r²SCAN+rVV10 gives Sr4PSe2Cl (I4/mmm, no. 139) an n-type DOS effective mass of 0.70 m_e, a CB effective density of states at 300 K of 1.5e+19 per cm³, an energy difference between the first and second conduction bands of 0.00 eV, a hole effective mass mh* of 0.71 m_e, a valence-band density-of-states effective mass of 1.2 m_e and a Nv at 300 K of 3.3e+19 per cm³.
HSE06 predicts that CaB2S4 (Cccm) has a calculated Eg^dir of 3.30 eV and a calculated band gap with SOC of 3.26 eV.